Crystal  System  Method  Remark  Vacancy exchange barrier with a neighboring W vacancy [eV]
amorphous W<sub>39</sub>Si<sub>23</sub>N<sub>38</sub> with one W atom replaced by Sn  average over sites  r2SCAN meta-GGA  not checked against measurements; a learned potential made the glass; some hops end in hardly any well; sites were chosen for an easy hop of the host's atom  1.42
amorphous W<sub>2</sub>C with one W atom replaced by Bi  average over sites  PBEsol on r2SCAN geometries  not checked against measurements; a learned potential made the glass; some hops don't start from their lowest state; only 2 sites gave a value; sites were chosen for an easy hop of the host's atom  0.19
amorphous Ru<sub>46</sub>W<sub>28</sub>N<sub>26</sub> with one W atom replaced by Ge  average over sites  RPBE on r2SCAN geometries  not checked against measurements; a learned potential made the glass; some hops end in hardly any well; only 2 sites gave a value; sites were chosen for an easy hop of the host's atom  0.68